First-principles data

According to r2SCAN+rVV10, calcium-doped ZrO2, antipolar orthorhombic phase (Pbca), 3.12% of cation sites doped, 1.56% of oxygen sites vacant as compensation (clamped to the polar phase's (001) plane at +2% biaxial strain, in its own lowest orientation, one quasi-random Zr31CaO63 cell) has an effective coordination number (ECN) of Ca of 6.0, an average bond length of Ca of 2.328 Å, an effective coordination number (ECN) of Zr of 6.7, an average bond length of Zr of 2.157 Å, an effective coordination number (ECN) of O of 3.4 and an average bond length of O of 2.157 Å.